{"formula": "Sc₇Fe₂Te₂", "sg": "Imm2", "xc": "PET-OMat-S (machine-learned potential)", "V/N [Å³ per atom]": 21.4}